Calculated properties

N2H4(ads) → NH2NH(ads) + H(ads) on Ru(0001) at a PhEt precoverage of 1.3 nm⁻², 1.59 nm² cell, PhEt: ethylbenzene | harmonic transition-state theory on optB88-vdW//rev-vdW-DF2 (remark: the same calculation in rev-vdW-DF2 missed its lab check on clean surfaces' barriers; any barrier to entering the layer is left out) | log10 of the reactive sticking coefficient at 300 °C, neglecting site blocking by the layer: 0.0